Calculated properties

Q: What does r²SCAN+D3(BJ) give for Sb2Sc2Se3Te3 (R3m) (-1.5% biaxial strain in the (0001) plane, other dimensions held)?
A: The energy relative to the unstrained cell is 4.738 meV/atom and the mean in-plane stress, positive in tension is -1.806 GPa.

Q: What does PET-OMat-S (machine-learned potential) give for the Ti-Co compound TiCo8 (I4/mmm, #139) (under uniaxial strain of -0.8% in the [001] direction)?
A: The energy relative to the unstrained cell is 0.272 meV/atom and the uniaxial stress, positive in tension is -1.009 GPa.

Task: estimate the PET-OMat-S (machine-learned potential) result for the Pd-Au-Ag-Sn compound PdAuAg2Sn6 (P2, #3) (under uniaxial strain of +1.6% in the [100] direction) (remark: doubtful: it relaxed to a cell whose proportions differ from the given one's by over 8%).
Answer: energy relative to the unstrained cell 0.393 meV/atom and uniaxial stress, positive in tension 0.363 GPa

Q: What does DFT (r2SCAN) give for In6AlAs6P (R3m, #160) ((0001) plane strained biaxially by -2%)?
A: The energy relative to the unstrained cell is 9.317 meV/atom and the mean in-plane stress, positive in tension is -2.792 GPa.

Task: estimate the EAM (force field) result for the Fe-Mo compound Fe2Mo (P63/mmc, #194) ((11-20) plane strained biaxially by +1.5%).
Answer: energy relative to the unstrained cell 6.538 meV/atom and mean in-plane stress, positive in tension 5.303 GPa

Q: What does PET-OMat-S (machine-learned potential) give for SnGeSi7C3 (Cm, #8) ((001) plane strained biaxially by -3%)?
A: The energy relative to the unstrained cell is 19.47 meV/atom and the mean in-plane stress, positive in tension is -6.553 GPa.

Task: estimate the MEAM (force field) result for C4Si (R3m, #160) (under uniaxial strain of -1.2% in the [0001] direction).
Answer: energy relative to the unstrained cell 1.962 meV/atom and uniaxial stress, positive in tension -7.676 GPa

Task: estimate the MACE-MPA-0 (machine-learned potential) result for ZnHg4Se2Te3 (I-4m2, #119) ((001) plane strained biaxially by +1%).
Answer: energy relative to the unstrained cell 0.802 meV/atom and mean in-plane stress, positive in tension 0.386 GPa